Simulation summary

## bixbyite In<sub>2</sub>O<sub>3</sub> [Ia-3], (V<sub>In</sub> + Hf<sub>In</sub>) complex, charge -1, spin 1/2, on the In site with 6 O at a mean 2.18 Å and the In site with 6 O at a mean 2.19 Å, about C1 symmetry, nucleus: In with 6 O at 2.10 to 2.27 Å, 2.22 Å from the atom with the most spin
DFT-HSE06 results
remark: this charge is never the stable one; the isotropic part lacks core polarization
principal ¹¹⁵In hyperfine value (smallest in size): -69.0 MHz
principal ¹¹⁵In hyperfine value (middle in size): -70.6 MHz
principal ¹¹⁵In hyperfine value (largest in size): -77.6 MHz

## the gas-phase oxidative addition Ir(hfac)(CO)2 + N2H4 → Ir(hfac)(NH2)2(CO)2, hfac: hexafluoroacetylacetonate
PBE0-D3(BJ)//ωB97X-D3(BJ) results
remark: the same calculation in ωB97M-V missed its lab check on transition metals' reaction enthalpies
reaction enthalpy at 298 K: -27.3 kJ/mol

## amorphous SiO<sub>2</sub> with a surface OH density of 4.1 nm⁻², reaction O-H* + SiH3Cl → O-SiH3* + HCl (first ligand exchange), in-plane supercell area of 1.45 nm²
transition-state theory on RPBE//r2SCAN+rVV10 results
remark: r2SCAN+rVV10 missed its lab check on barriers; one patch of a glass that a learned potential made
log10 of the rate of crossing the barrier in s⁻¹ (from the gas at 1 Torr, per free site, 100 °C): -16.4
log10 of the rate of crossing the barrier in s⁻¹ (from the gas at 1 Torr, per free site, 200 °C): -12.7
log10 of the rate of crossing the barrier in s⁻¹ (from the gas at 1 Torr, per free site, 300 °C): -10.3
log10 of the rate of crossing the barrier in s⁻¹ (from the gas at 1 Torr, per free site, 400 °C): -8.6

## alpha-Al<sub>2</sub>O<sub>3</sub> [R-3c], (N<sub>O</sub> + Ca<sub>Al</sub>) complex, charge +1, spin 1/2, about C1 symmetry, nucleus: Al with 4 O at 1.75 to 2.13 Å and 1 N at 1.88 Å, 1.88 Å from the atom with the most spin
DD-PBE0 on HSE06 geometries results
remark: this charge is never the stable one; the isotropic part lacks core polarization
isotropic ²⁷Al hyperfine coupling a: -6.88 MHz
axial ²⁷Al hyperfine coupling b (A∥ = a + 2b): 2.39 MHz

## wurtzite ZnO [P6<sub>3</sub>mc], point defect Mo<sub>Zn</sub>, charge +3, spin 1/2, about Cs symmetry, nucleus: O with 1 Mo at 1.96 Å and 3 Zn at 2.09 to 2.13 Å, 1.96 Å from the atom with the most spin
r2SCAN on HSE06 geometries results
remark: in a test radical the isotropic part was over 25% off the all-electron value
isotropic ¹⁷O hyperfine coupling a: -7.97 MHz
axial ¹⁷O hyperfine coupling b (A∥ = a + 2b): -9.84 MHz

## 6-cation-layer unsupported (101) slab of anatase TiO<sub>2</sub> (space group I41/amd), 2×1 cell, bare, doped with 1 N for O and 1 F for O per 39 Å² cell, dopants in the second cation layer
r2SCAN+rVV10 results
remark: not checked against measurements
mean change on doping in the bond vectors of cation layer 1 (counted from the face near the dopants): 0.06 Å
mean change on doping in the bond vectors of cation layer 2 (counted from the face near the dopants): 0.12 Å
mean change on doping in the bond vectors of cation layer 3 (counted from the face near the dopants): 0.06 Å
mean change on doping in the bond vectors of cation layer 4 (counted from the face near the dopants): 0.03 Å
mean change on doping in the bond vectors of cation layer 5 (counted from the face near the dopants): 0.01 Å
mean change on doping in the bond vectors of cation layer 6 (counted from the face near the dopants): 0.01 Å

## O interstitial near the interfaces of a Hf<sub>0.5</sub>Zr<sub>0.5</sub>O<sub>2</sub>/SiO<sub>2</sub>/Si(001) gate stack, 0.2 Å into the amorphous SiO2 from interface 3, the second interface of SiO2 with Hf0.5Zr0.5O2, bonded to 1 Hf + 2 Si at charge -2, Fermi level at the VBM of Si, against O2 molecules
HISS results
remark: one site in one model; not checked against measurements
formation energy (charge -2): -1.36 eV

## zircon-type ZrSiO<sub>4</sub>, (P<sub>Si</sub> + N<sub>O</sub>) complex, charge -2, Cs symmetry, local vibrational mode: the highest of 3, mainly a stretch of P-N
DFT-r2SCAN results
remark: its lab check passed, but had no case like this; may lie within the host's longitudinal optical band
isotope shift of the harmonic wavenumber (¹⁵N in place of ¹⁴N at the defect's N): -20.5 cm-1

## GaAl7N8 [Cm], Nb on Al's site, an ordered alloy, on the 4b site with 4 N neighbours at a mean 1.89 Å, in the growth that favours it most, with chemical potentials relative to the elements of -1.36 eV for Nb and -1.97 eV for Al
r2SCAN with HSE06 band edges results
remark: the defect may not keep this charge in a larger cell; not checked against measurements
formation energy with Fermi level at valence band top (charge -2): 14.28 eV

## Co at the Σ19 (331)[1-10] symmetric tilt grain boundary in fcc Cu, substituting for Cu, 3.59 solute atoms per nm²
r2SCAN + Landauer transport results
remark: this method missed its lab check on pure metals' clean boundaries; the solute hardly binds there; the solute's site lies off the boundary plane; what a magnetic solute adds depends strongly on the functional; may not be converged
specific resistance added to the clean boundary's: 0.107 fΩ m²
specific resistance: 0.362 fΩ m²
mean electron reflection probability: 29.5 %
Landauer conductance per area: 0.8152 ×10¹⁵ S/m²

## Al<sub>3</sub>Ni<sub>2</sub> [P-3m1], V_Al–Ar complex, most stable of the nonequivalent Al vacancy sites
RPBE on rescaled r2SCAN geometries results
remark: not checked against measurements; includes the vacancy's move to another kind of site
log10 of the vacancies per host atom needed to trap half of the Ar (100 °C): -43.3
log10 of the vacancies per host atom needed to trap half of the Ar (400 °C): -24.5
log10 of the vacancies per host atom needed to trap half of the Ar (800 °C): -15.8

## clean TiN(100) surface, Ti atom (in Cl2Ti; bonded to 2 Cl, and to N of the surface) of the adsorbed product of the step TiCl3* → TiCl2* + Cl* (earlier: TiCl4 dissociates at its bond to Cl), surface coverage 0.86 nm⁻²
PBEsol ΔSCF on r2SCAN+rVV10 geometries results
remark: not checked against measurements; the product may have lower forms; less sure for a transition metal in a compound
core-level Ti 2p3/2 binding-energy shift (relative to Ti bonded to 4 Cl in gaseous TiCl4, after adding the adsorbate-free surface's work function): -7.43 eV